Nb<sub>3</sub>VC<sub>2</sub> (P3m1, no. 156), applied [1-100]–[11-20] shear of +1.5% by r²SCAN+D3(BJ) => strain energy E<sub>s</sub> 1.213 meV per atom, σ<sub>shear</sub> 2.159 GPa
Hf<sub>2</sub>Ag (I4/mmm, no. 139), +3% (001) biaxial strain, out-of-plane dimension fixed by CHGNet 0.3.0 (machine-learned potential) (remark: doubtful: it relaxed to a cell whose proportions differ from the given one's by over 8%) => strain energy E<sub>s</sub> 24.77 meV per atom, average in-plane stress (tensile positive) 5.862 GPa
ZrPtSi (Pnma, no. 62), applied [001]–[010] shear of +3.6% by MACE-MPA-0 (machine-learned potential) => strain energy E<sub>s</sub> 7.365 meV per atom, σ<sub>shear</sub> 3.933 GPa
Ta<sub>3</sub>CN<sub>2</sub> (Amm2, no. 38), (010) biaxial strain, ε = +1.5% by PBEsol => strain energy E<sub>s</sub> 9.705 meV per atom, average in-plane stress (tensile positive) 8.912 GPa